At the LC-ωPBE-D3(BJ)/SMD//B3LYP-D4 level, the GeH(GeH3)2–OH + HF reaction in water (Ge–O cleavage, cluster model of Ge) (plus 3 explicit H2O, etchant conc. 1 M, proceeding associatively) (remark: this method missed its lab check; no saddle was found, so a constrained structure stands in for it; in ωB97M-V/SMD it lies below a neighboring minimum, so is no barrier from that side) shows a ΔG‡(TS2) with respect to the separated reactants for Ge–O bond scission at 25 °C of 12.5 kJ/mol.